First-principles data

## amorphous indium-gallium oxide (2:1 In:Ga), O vacancy holding one H (charge 0; as H on metal; the missing O was bonded to 2 In and 1 Ga; nearest metals In at 1.9 Å, In at 2.0 Å, Ga at 2.7 Å, In at 3.4 Å and In at 3.6 Å)
r²SCAN results
remark: not checked against measurements; a learned potential made the glass; it may ionize in a larger cell; this form is never the stable one in HSE06
standard deviation of the full EPR spectrum due to In, Ga and H hyperfine splittings: 93.2 mT
standard deviation of the full EPR spectrum due to In, Ga and H hyperfine splittings excluding the largest-contributing nucleus: 31.0 mT
spin PR (fraction of the ~180-atom supercell): 0.032

## reaction GeH₂(OH₂)(g) → GeH(OH₂)(g) + H(g)
B2GP-PLYP-D3(BJ)//ωB97X-D3(BJ) results
remark: not checked against measurements
bond dissociation energy at 0 K: 2.91 eV

## CH₃CC(a) → CH₃C(a) + C(a) on the ruthenium (0001) surface
RPBE//rev-vdW-DF2 results
activation barrier relative to the adsorbed reactant: 0.96 eV

## Sn-doped t-HfO₂ (P42/nmc) with 3.12% cation substitution and 3.12% of O sites vacant, the vacancies left uncompensated, fully relaxed, single Hf₃₁SnO₆₂ SQS
HSE results
remark: not checked against measurements; the tetragonal cell is distorted, and is tetragonal only on average
computed band gap Eg (counting any defect levels): 2.60 eV

## vapor-phase SiH₂ insertion into a bond of TaCl₅ producing Ta(SiH₂Cl)Cl₄
PBE0-D3(BJ)//ωB97X-D3(BJ) results
remark: the same calculation in ωB97M-V missed its lab check on transition metals' reaction enthalpies; the bond is only partly broken in the product
enthalpy change from reactants to products at 298 K: -215.7 kJ/mol

## elementary step AlH(CH₃)* → AlH* + CH₃* on IrAl(110) with mixed Al/Ir termination
r2SCAN+rVV10//rev-vdW-DF2 results
remark: this method puts whole depositions too far uphill; a bond is so stretched that an adsorbate may be little more than its pieces
ΔE_rxn (species adsorbed separately): 1.00 eV

## an adatom of Cl on free-standing monolayer SnSe (puckered)
HSE results
remark: such sites, shapes and spins missed their lab check
vertical height of Cl above the outermost atomic layer of the monolayer, charge state 0: 2.39 Å
net Bader charge of Cl in the 0 charge state: -0.63 e
M_tot (spin only, q = -1): 0.0 Bohr magnetons
nearest-neighbor distance of the Cl atom (to Sn) in the -1 charge state: 2.49 Å
vertical height of Cl above the outermost atomic layer of the monolayer, charge state -1: 2.80 Å
net Bader charge of Cl in the -1 charge state: -0.70 e

## strontium-doped HfO₂, antipolar orthorhombic phase (Pbca), 3.12% of cation sites doped, 1.56% of oxygen sites vacant as compensation, lattice-matched to the polar phase's (111) plane under -3% biaxial strain, own minimum-energy orientation, cation disorder from a single Hf₃₁SrO₆₃ SQS
r2SCAN+rVV10 results
remark: not checked against measurements
energy difference from the polar Pca2_1 film, E − E_film(Pca2_1): -33.4 meV per formula unit

## the second transition state in the aqueous cleavage of the Si-Si bond of SiF-Si under the dimer of a nine-atom cage cut from Si(100) and capped with H (a cluster model of silicon) by OH⁻, 3 further explicit waters, etchant at 1 mol/L, associative path; at this point: Si-Si breaks
ωB97M-V/SMD//B3LYP-D4 results
Si-Si Wiberg bond order (bond to the leaving group): 0.16
net atomic charge of the silicon centre from intrinsic atomic orbitals: 1.08 e
IAO-derived partial atomic charge on the Si being displaced: -0.31 e

## aluminium arsenide, F-on-As substitution, defect charge +2, F in a relaxed off-site position, scattering by free carriers excluded, 1e20 defects per cm³
HSE06 (partly with r2SCAN force constants) + T-matrix and Boltzmann transport results
remark: the same calculation in r2SCAN missed its lab check on dopants that give free carriers; the defect's scattering is probably a little low
LTC at 300 K with a 20 nm boundary MFP: 5.72 W/mK
LTC at 300 K with a 100 nm boundary MFP: 10.2 W/mK
LTC at 300 K with a 1000 nm boundary MFP: 16.6 W/mK

## zinc-blende BP (F-43m), interstitial Na, charge +1, no free-carrier scattering, 1e20 defects/cm³
r2SCAN + T-matrix and Boltzmann transport results
remark: this method missed its lab check on dopants that give free carriers
relative decrease in lattice thermal conductivity κL at 300 K: 49 %
excess thermal resistivity at 300 K: 2.0 m K/kW

## a-Si₃N₄ with an areal density of 4.3 per nm² for NH₂ and 4.3 per nm² for NH, reaction Mo(PhEt)2 → Mo(PhEt)* + PhEt (Mo(PhEt)2 = bis(ethylbenzene)molybdenum), in-plane cell area 1.16 nm², pressure of the gas 10 Pa
transition-state theory on r2SCAN+rVV10 results
remark: this method missed its lab check on sticking probabilities; a lower path may exist; an upper limit; crowded by its periodic images; from a constrained structure, not a true saddle; its edge-sharing tetrahedra may be unusually reactive; one patch of a glass that a learned potential made; the slab has a lower form; with estimated vibrations
Arrhenius activation energy Ea with the adsorbed state as initial state, T = 250 °C: 1.87 eV
log10 of the prefactor of the reaction from the adsorbed state in s⁻¹ at 250 °C: 11.1
log10 of the surface reaction rate constant relative to the adsorbed state, k in s⁻¹, T = 250 °C: -6.9

## bare (110) face of tungsten, reaction C6H9* + H2 → hexyne + H* at a full inhibitor layer of 3-hexyne (bound by hexyne → C6H9* + ½ H2; 3.4 per nm²), in-plane cell area 1.48 nm², pressure of the gas 10 Pa
transition-state theory on optB88-vdW//r2SCAN+rVV10 results
remark: r2SCAN+rVV10 missed its lab check on layers' densities and losses; a barrierless path may exist; a higher saddle may lie on the way; the loss may only thin the layer; the saddle may be that of another motion
lg(r_net / s⁻¹) per site, competing pathways excluded, T = 150 °C: -24.6
lg(r_net / s⁻¹) per site, competing pathways excluded, T = 250 °C: -16.5
lg(r_net / s⁻¹) per site, competing pathways excluded, T = 350 °C: -12.3
lg(r_net / s⁻¹) per site, competing pathways excluded, T = 450 °C: -9.3

## P-for-Se substitution in a freestanding 1T-phase HfSe₂ monolayer
HSE results
remark: a shallow level, mostly set by the cell's size; depends on the cell's size; one charge is never the lowest in HSE06 (negative U); such values missed their lab check
acceptor ionization energy (−/0): 0.23 eV
Ec − ε(−/0): 1.13 eV
(0/-1) transition level referenced to vacuum: -5.90 eV

## gallium mononitride, defect pair of a Fe-on-Ga substitution and a H interstitial, charge +1, spin 5/2, about C3v symmetry, nucleus: Ga with 4 N at 1.93 to 2.08 Å, 4.29 Å from the atom with the most spin
PBEsol on HSE06 geometries results
⁶⁹Ga quadrupole coupling constant: 29.7 MHz
Voronoi atomic spin population ρ: 0.025 electrons

## gas-phase reaction of RuCl₂(CO)₂ with Si₂H₆ giving the oxidative-addition product Ru(SiH₃)₂Cl₂(CO)₂
transition-state theory with Eckart tunneling on ωB97M-V//ωB97X-D3(BJ) results
remark: this method missed its lab check on rates; needs a change of spin, so may be far slower; may be far slower at low pressure; a path in another spin may be far faster
log10 reaction probability per collision (100 °C, triplet channel, high-pressure limit): -11.8
log10 reaction probability per collision (200 °C, triplet channel, high-pressure limit): -10.3
log10 reaction probability per collision (300 °C, triplet channel, high-pressure limit): -9.3
log10 reaction probability per collision (400 °C, triplet channel, high-pressure limit): -8.6

## CHCHC_ads → C₂H₂_ads + C_ads step on Si-terminated TiSi₂(111) with the C54 structure
r2SCAN+rVV10//rev-vdW-DF2 results
remark: the same calculation in rev-vdW-DF2 missed its lab check; the saddle has no imaginary mode on a rigid slab
activation barrier relative to the adsorbed reactant: 1.25 eV

## cubic diindium trioxide, defect pair of the O vacancy and a H interstitial, total spin moment of 1 μB in the +2 charge state and 0 μB in the +1 charge state, with a metastable structure in the +2 charge state
r²SCAN results
remark: one charge is never the lowest (negative U); the pair isn't bound at some charges; one vibration describes it poorly; from an extrapolated curve; such values missed their lab check
Huang–Rhys factor S for relaxation in charge state +2 from the geometry of charge state +1: 33
Huang–Rhys factor S for relaxation in charge state +1 from the geometry of charge state +2: 26

## a-InGaZnO₄ (low density, 5.24 g/cc), O atom (bonded to 2 In and 1 Ga; 3.19 Å from the defect) at interstitial H (charge +1; as a hydroxyl; nearest metals Ga at 2.5 Å, Zn at 2.5 Å, Zn at 2.9 Å, In at 3.1 Å and In at 3.4 Å)
r²SCAN results
remark: not checked against measurements; a learned potential made the glass; without the cell's charged background, about 0.2 eV higher per unit of positive charge; with the core hole its sign may differ
ΔEB(O 1s, initial state) with respect to the pristine-film O average: -0.55 eV
initial-state O 1s core-level shift (CLS) from the same atom's binding energy in the pristine structure: 0.14 eV

## In/V co-substituted rutile TiO₂ (1 In and 1 V per 8 f.u., each replacing one Ti), lowest-energy config. found, stress = 0, SG P1, ideal rutile axes, a ≤ b
GGA-PBEsol results
remark: the same calculation in PBEsol on the r2SCAN+rVV10 structure missed its lab check
high-frequency dielectric constant along a: 6.52
relative permittivity at optical frequencies for E ∥ b: 6.45
ε∞ along c: 7.74

## free pair of neutral palladium and platinum atoms, best candidate found for the electronic ground state
scalar-relativistic r2SCAN results
highest occupied orbital eigenvalue εH at 0.9 Å: -5.16 eV
highest occupied orbital eigenvalue εH at 1 Å: -5.23 eV
highest occupied orbital eigenvalue εH at 1.1 Å: -5.29 eV
highest occupied orbital eigenvalue εH at 1.2 Å: -4.75 eV
highest occupied orbital eigenvalue εH at 1.3 Å: -4.17 eV
highest occupied orbital eigenvalue εH at 1.4 Å: -3.60 eV

## single Cu_ad on Cu-substituted Ta(110) (top-layer Cu atomic fraction 0.25)
RPBE results
remark: not checked against measurements; the added element's arrangement is assumed
Ea for hopping along the fast-diffusion direction: 0.364 eV

## α-quartz silicon(IV) oxide, defect pair of an As-on-Si substitution and an O self-interstitial, charge 0, spin 1/2, about C1 symmetry, nucleus: O with 1 Si at 1.62 Å and 1 As at 1.78 Å, 2.2 Å from the atom with the most spin
r2SCAN on HSE06 geometries results
remark: in a test radical the isotropic part was over 25% off the all-electron value
¹⁷O hyperfine coupling (Axx + Ayy + Azz)/3: -25.0 MHz
¹⁷O anisotropic hfi parameter (A∥ − a)/2: -33.7 MHz

## Mo–I bond scission of MoI* to Mo* + I* over Mo(110)
optB88-vdW//rev-vdW-DF2 results
remark: this method puts whole depositions too far uphill
ΔE_rxn (species adsorbed separately): -0.12 eV

## a-SiN:H with 20 at.% H (Si₄₄N₆₂H₂₆ model), reaction Si-N + H2S → Si-SH + H-N of one molecule with one Si-N bond, attack at Si bearing 1 H and 3 N, one 1.77 Å bond chosen as representative, leaving N attached to 3 Si with its other bonds 106° and 126° from it
rev-vdW-DF2 on r2SCAN+rVV10 geometries results
remark: barely checked against measurements; the glass is a bond-switching model; other bonds change too; probably about 0.2 eV too low, to judge by coupled cluster on molecules; the highest of 2 saddles; a higher saddle may lie on the way
transition-state energy relative to the gas-phase molecule and pristine glass: 2.21 eV
reaction barrier measured from the molecule's most stable state beside the bond: 0.94 eV

## the gas-phase dissociation SiCl3Br⁻ → SiCl3⁻ + Br
ωB97M-V//ωB97X-D3(BJ) results
remark: not checked against measurements
dissociation energy (T = 0 K): 1.77 eV

## Pca2₁ ZrO₂ with 3.12% Sc on cation sites and 1.56% F on anion sites, no applied stress, one quasirandom Zr₃₁ScO₆₃F supercell, single-domain homogeneous reversal, Pbcm-mediated, O crossing from one side of the cation planes to the other
GGA-PBEsol results
remark: not checked against measurements
ΔEsw (switching barrier): 131.4 meV per formula unit
ΔE(reversed − initial), same dopant site occupancy: 0.0 meV per formula unit
spontaneous polarization Ps (half the switched charge along c): 65.4 μC/cm2

## aqueous equilibrium [Sb(OH)3] + NO3⁻ + H⁺ ⇌ [Sb(NO3)(OH)2(H2O)], ligand, in any protonation state: nitrate
ωB97M-V/SMD//B3LYP-D4 with 12 explicit outer waters results
remark: not checked against measurements, and ωB97M-V/SMD's mean absolute error on binding constants is 1.8 log units
log_10 K (25 °C): -0.1
standard Gibbs free energy of reaction at 25 °C: 0.7 kJ/mol

## single interstitial Tl atom in a-SiO₂, total cell charge +3, mean over cells of the lowest-energy site
r²SCAN results
remark: this method missed its lab check; a learned potential made the glass
dNN of Tl: 2.04 Å

## interstitial H in a non-crystalline In-Ga-Zn mixed oxide (In:Ga:Zn = 1:3:2 by moles of metal), number of atoms: 168, sample index: 2
HSE results
remark: a learned potential made the glass; not checked against measurements; the RPA puts such levels lower in energy
(+1/-1) transition level below the conduction band minimum (most stable site for each charge state, hydride only for charge -1): -0.61 eV
E_CBM − ε(+1/-1), each charge state in its own ground-state site: -0.46 eV

## wurtzite AlN doped with 16.7% Ga on the cation sites, fully relaxed, one Al₄₀Ga₈N₄₈ SQS, uniform switching through the layered hexagonal (P6_3/mmc) structure
r2SCAN+rVV10 results
transition-state volume per cation: 19.82 Å^3
transition-state c/a ratio: 1.282
computed band gap Eg (at the transition state): 3.53 eV

## gas-phase dissociative electron attachment e⁻ + SiMe(OH)3 → SiMe(OH)2 + OH⁻
B2GP-PLYP-D3(BJ)//ωB97X-D3(BJ) results
remark: not checked against measurements
thermochemical reaction threshold ΔE(0 K): 4.02 eV